Computed values

BPH4 [P31]; r2SCAN+rVV10; density: 1.11 g/cm3; energy relative to the most stable decomposition products: 14 meV/atom; atomization energy per atom: 3.36 eV atom⁻¹
ZnHf4Se8 [Pmma]; r2SCAN+rVV10; density: 7.53 g/cm3; energy relative to the most stable decomposition products: 49 meV/atom; atomization energy per atom: 5.24 eV atom⁻¹; density of states at the Fermi energy: 0.41 per eV per atom
MgHgSi2As4 [I-4]; r2SCAN+rVV10; density: 5.15 g/cm3; energy relative to the most stable decomposition products: 18 meV/atom; atomization energy per atom: 3.28 eV atom⁻¹
Ta3B3N [Cmcm]; DFT-r2SCAN; density: 13.81 g/cm3; energy relative to the most stable decomposition products: 123 meV/atom; atomization energy per atom: 7.65 eV atom⁻¹; density of states at the Fermi energy: 0.21 per eV per atom
Fe2Sb4O(CO2)4F24 [C2]; r2SCAN+U+rVV10; density: 3.11 g/cm3; energy relative to the most stable decomposition products: 36 meV/atom
3R-tungsten diselenide [R3m]; vdW-DF-cx; density: 9.35 g/cm3; energy relative to the most stable decomposition products: -562 meV/atom [lab value: WSe2 (P63/mmc): density 9.32 g/cm³]
GeTeS2 [Pbcm]; r2SCAN+rVV10; density: 3.76 g/cm3; energy relative to the most stable decomposition products: 86 meV/atom; atomization energy per atom: 3.39 eV atom⁻¹; density of states at the Fermi energy: 0.14 per eV per atom
YNbN2 [P6_3/mmc]; DFT-r2SCAN; density: 7.16 g/cm3; energy relative to the most stable decomposition products: 0 meV/atom; atomization energy per atom: 6.68 eV atom⁻¹
YCuSi [P63/mmc]; DFT-r2SCAN; density: 5.37 g/cm3; energy relative to the most stable decomposition products: -66 meV/atom; atomization energy per atom: 4.96 eV atom⁻¹; density of states at the Fermi energy: 0.41 per eV per atom
ZnHf2Zr3Ta2O16 [P-1]; DFT-r2SCAN; density: 8.35 g/cm3; energy relative to the most stable decomposition products: 44 meV/atom
ZnAlAsSe [R3m]; r2SCAN+rVV10; density: 4.52 g/cm3; atomization energy per atom: 3.51 eV atom⁻¹
Zr3BeB5 [P2/m]; DFT-r2SCAN; density: 5.79 g/cm3; energy relative to the most stable decomposition products: 5 meV/atom; atomization energy per atom: 6.70 eV atom⁻¹; density of states at the Fermi energy: 0.18 per eV per atom
Zn3Sn2P4Te [Cmc2_1]; r2SCAN+rVV10; density: 4.87 g/cm3; energy relative to the most stable decomposition products: 22 meV/atom; atomization energy per atom: 3.16 eV atom⁻¹
Cu3GeO4 [C2/m]; DFT-r2SCAN; density: 6.06 g/cm3; energy relative to the most stable decomposition products: 14 meV/atom; atomization energy per atom: 4.42 eV atom⁻¹
Fe3Ag2Au3 [P4/mmm]; DFT-r2SCAN; density: 13.11 g/cm3; atomization energy per atom: 3.76 eV atom⁻¹; density of states at the Fermi energy: 0.408 per eV per atom
ditantalum silicide [I4/mcm]; DFT-PBEsol; density: 13.65 g/cm3; energy relative to the most stable decomposition products: -2 meV/atom; density of states at the Fermi energy: 0.51 per eV per atom [lab value: density 13.5 g/cm³ (C16)]